## 4H-SiC(112̄0) slab with the remaining surface sites capped by H atoms, reaction AlCl3(g) → AlCl2* + Cl* (dissociative adsorption; AlCl2 goes to the C atom and Cl to the Si atom) at two bonded surface atoms (bare Si and bare C), simulation cell of area 1.07 nm²
r²SCAN+rVV10 results
remark: the saddle covers only a later part of the step; so low a frequency is only rough
lower bound on the imaginary barrier frequency ω‡: 66 cm-1

## amorphous oxide of In and Zn in the atomic ratio 2:1, O atom (bonded to 3 In and 1 Zn at 2.01 to 2.26 Å), non-defective cell, melt-quench realization 6
r²SCAN results
remark: such values missed their lab check; a learned potential made the glass
oxygen-17 quadrupolar coupling C_Q: 2.19 MHz
EFG asymmetry parameter η: 0.11

## wurtzite AlN with Mg on 25% of the cation sites and Ta on 12.5% of the cation sites, (0001) film at -3% biaxial strain, one quasi-random Al30Mg12Ta6N48 cell, uniform polarization reversal through the layered hexagonal structure
r²SCAN+rVV10 results
remark: not checked against measurements
ΔE_sw (switching barrier): 456.7 meV per formula unit
energy difference between the reversed and initial states at fixed dopant positions: -1.1 meV per formula unit
P_s along c (ΔP/2): 138.4 μC/cm2

## W (#229), atomic carbon adsorbed on the (110) surface, (5 4 1̄) vicinal slab, no reconstruction, steps ∥ [11̄1], terraces 11.6 Å across, 1 C/8.2 Å of step, mid-terrace adsorption with 3-fold bonding to terrace W
GGA-PBEsol results
perpendicular distance d_⊥ above the bulk-terminated terrace: 1.02 Å
d_min(C-W): 1.99 Å